| compound | space group | case | method | remark | result |
|---|---|---|---|---|---|
| gas-phase reaction BBr(OH)2 + H2O → B(OH)3 + HBr | - | - | ωB97X-D3(BJ) | - | activation entropy at 298 K and 1 bar (from separated reactants, singlet path) -144.1 J/(mol K); zero-point contribution to the activation enthalpy (from separated reactants, singlet path) 5.2 kJ/mol |
| atomic I adsorbed on Si-terminated C54-TiSi2(111) precovered with 15.4 F per nm² | - | A = 1.36 nm² | rev-vdW-DF2 | the surface itself rearranges; the layer rearranges into a lower form than its reference; the layer has a lower arrangement that the search missed; may include a further rebuilding of the surface | shortest bond from adsorbate I to surface Si 2.44 Å |
| baddeleyite-type hafnia | - | vacancy–magnesium complex (VO–MgHf), at the O site with 3 Hf neighbors (average distance 2.08 Å), spin moment 0 μB in the 0 charge state and 1 μB in the -1 charge state, with the 0 charge state in a metastable structure | DD-r2SCAN | such barriers missed their lab check, and real ones can be far lower | classical capture barrier from the configuration-coordinate curves (electron capture at charge 0) 0.07 eV; Marcus capture barrier (electron capture at charge 0) 0.06 eV |
| ditungsten carbide | P-31m | vacancy-mediated migration of bismuth, substitutional on the W site, paired with V_W | r2SCAN | this method missed its lab check | activation energy of diffusion at a fixed vacancy concentration 1.86 eV |
| zinc oxide | P63mc | B4 structure, compression ∥ [2-1-10], uniaxial stress state | r2SCAN | past the first instability in r2SCAN | volume change (at 14% compressive strain) -6.4 %; volume change (at 16% compressive strain) -7.7 %; volume change (at 18% compressive strain) -9.1 %; volume change (at 20% compressive strain) -10.5 %; volume change (at 22% compressive strain) -12.0 %; volume change (at 24% compressive strain) -13.6 % |
| N2O* → NO* + N* on ethylbenzene-precovered Mo(110) (1.7 molecules/nm²) | - | 1.75 nm² cell, PhEt: ethylbenzene | rev-vdW-DF2 | this method missed its lab check on clean surfaces' barriers; it may split as it lands; the search may have missed a lower arrangement of the layer | activation barrier from the adsorbed reactant 0.51 eV |
| gaseous BiI | - | name: bismuth monoiodide | binary-encounter-Bethe (BEB) theory on G0W0 levels//ωB97X-D3(BJ) | this method missed its lab check | peak total electron-impact ionization cross section 11.5 Å² |
| tantalum nitride | P-6m2 | (10-10) cleavage with B occupying interstitial sites on the fracture plane, WC-type structure, 2.95 B per nm² or 1 per 4 primitive surface cells, neutral cell, cleaved between planes 1.70 Å apart, N-terminated on one side and Ta-terminated on the other | r2SCAN | r2SCAN probably overstates the clean faces' magnetism | rigid separation energy (rigidly separated, far apart) 5.867 J/m² |
| 4H-SiC | P63mc | C on Si's site next to vanadium (V, which isn't a vacancy) on Si's site, 4H polytype, charge 0, spin 1/2, on the quasi-cubic site of Si and the quasi-cubic site of Si, about C1 symmetry, nucleus: C with 1 C at 1.62 Å, 2 Si at 1.93 to 1.94 Å and 1 V at 1.99 Å, 1.99 Å from the atom with the most spin | PBEsol on HSE06 geometries | - | isotropic ¹³C hyperfine coupling a -14.2 MHz; axial ¹³C hyperfine coupling b (A∥ = a + 2b) -0.35 MHz; net spin on the atom (in its Voronoi cell) -0.007 electrons |
| the reaction AlH3(N(CH3)3)* → AlH2(N(CH3)3)* + H* on Al/Ir-terminated IrAl(110) precovered with 9.8 F per nm² | - | 1.02 nm² cell | harmonic transition-state theory on r2SCAN+rVV10//rev-vdW-DF2 | the same calculation in rev-vdW-DF2 missed its lab check on clean surfaces' barriers; the surface itself rearranges; a bond is so stretched that an adsorbate may be little more than its pieces; the layer rearranges into a lower form than its reference; it may split as it lands; the layer has a lower arrangement that the search missed; counts from the reactant's rearranged layer; the top may be too high, as its layer is in a higher form than the reactant's; the search may have missed a lower arrangement of the layer; may include a further rebuilding of the surface; may be too fast, as any rise to the separated fragments isn't counted | log10 of the forward rate constant in s⁻¹ (200 °C) 6.9; log10 of the forward rate constant in s⁻¹ (300 °C) 8.0; log10 of the forward rate constant in s⁻¹ (400 °C) 8.8 |
| p(2×2)-reconstructed Ge(100) slab (initially adsorbate-free, tilted dimers) with O added at a surface density of 3.1 nm⁻² | - | recoil ejection of Ge from the surface, kick along the outward normal to the Ge atom, which has 1 Ge-Ge and 3 Ge-O bonds to the surface and is outermost, 1.28 nm² cell at 0 K, one trajectory after a recoil of 4.322 eV, the departing fragment being the kicked atoms with any ligands that hung on them, less any that have broken away | r2SCAN molecular dynamics | may be off, as the trajectory didn't conserve energy well | rise of the departing fragment (at 16.39 fs) 0.53 Å; rise of the departing fragment (at 34.39 fs) 1.00 Å; rise of the departing fragment (at 58.39 fs) 1.52 Å; rise of the departing fragment (at 88.39 fs) 2.03 Å; rise of the departing fragment (at 124.39 fs) 2.52 Å; rise of the departing fragment (at 169.39 fs) 3.00 Å |
| diffusion of the pair of substitutional Co and a vacancy on Rh sites in bulk CsCl-type RhAl | - | - | RPBE | not checked against measurements | migration barrier 3.24 eV |